First-principles data

When Sr2TeBrCl (P3m1) is calculated with LDA (remark: doubtful: it includes the strain energy of another functional's geometry), the ΔE_mix vs. P-3m1 Sr2TeBr2 and P-3m1 Sr2TeCl2 is 6.775 meV/atom.